Computed values

A film with its surfaces parallel to the (001) planes of AuPd₈Fe₂ (approximately 12 Å thick, indexed in the ordered unit cell, with Pt on the outermost Pd sites) was studied in hybrid DFT (HSE06) (remark: doubtful: the cells may be in different spin or electronic states, so their differences needn't come from the stated change), where its N(E) within ~0.2 eV of EF equals 0.348 states/eV per atom, its spin polarization near the Fermi level equals -41.44 % and its maximum spin magnetic moment on a single atom equals 3.838 μB. a NiPd₂Te₆(10-10) slab (P-31m, trigonal) (17.9 Å thin film) was studied in r2SCAN+rVV10, where its N(E) within ~0.2 eV of EF equals 0.463 states/eV per atom. Within DFT (LDA), Bi₂Zr₆Mg (P-62m, hexagonal) is found to have a N(E) within ~0.2 eV of EF of 0.733 states/eV per atom. Within DFT-PBEsol, a Rh₂CaGe₂(100) slab (I4/mmm, tetragonal) (6.2 Å thin film) is found to have a N(E) within ~0.2 eV of EF of 0.600 states/eV per atom. an In₂Cu₃(0001) slab (P-3m1, trigonal) (21.5 Å thin film) was studied in DFT (LDA) (remark: doubtful), where its N(E) within ~0.2 eV of EF equals 0.325 states/eV per atom. Within DFT (r2SCAN), a Mo₈V₃(100) slab (C2/m, monoclinic) (9.4 Å thin film) is found to have a N(E) within ~0.2 eV of EF of 0.765 states/eV per atom. CaCuAs (I41md) was studied in r2SCAN+D3(BJ)-ATM+SOC, where its N(E) within ~0.2 eV of EF equals 0.241 states/eV per atom. Within r2SCAN+SOC, a W₃Nb₅(110) slab (P4/mmm, tetragonal) (11.4 Å thin film) is found to have a N(E) within ~0.2 eV of EF of 0.896 states/eV per atom. Within DFT-PBEsol, a GaCuNiRh(110) slab (F-43m, cubic) (8.2 Å thin film) (remark: doubtful) is found to have a N(E) within ~0.2 eV of EF of 0.774 states/eV per atom. The (010) surface of NbCuSn (Pnma) (7.8 Å film) was studied in optPBE-vdW, where its N(E) within ~0.2 eV of EF equals 0.575 states/eV per atom. Within HISS, inverse Heusler AlFeMn₂ is found to have a N(E) within ~0.2 eV of EF of 0.511 states/eV per atom, a spin polarization near the Fermi level of -56.28 % and a maximum spin magnetic moment on a single atom of 3.795 μB. a CoSrSi(100) slab (P4/nmm, tetragonal) (3.9 Å thin film) was studied in mBEEF, where its N(E) within ~0.2 eV of EF equals 0.660 states/eV per atom. The (100) surface of SrPdP (I41md) (8.4 Å film) was studied in DFT-PBEsol, where its N(E) within ~0.2 eV of EF equals 0.629 states/eV per atom. TiRu3RhAl3 (P4mm) was studied in DFT-PBEsol (remark: doubtful), where its N(E) within ~0.2 eV of EF equals 0.584 states/eV per atom. Au₅MgSr (I-4m2, tetragonal) was studied in DFT (r2SCAN), where its N(E) within ~0.2 eV of EF equals 0.333 states/eV per atom. Within MVS, a (101) film of Ca2ScPd3 (about 10 Å thick (on the ordered crystal's own axes), with La for the outermost Ca) is found to have a N(E) within ~0.2 eV of EF of 0.678 states/eV per atom.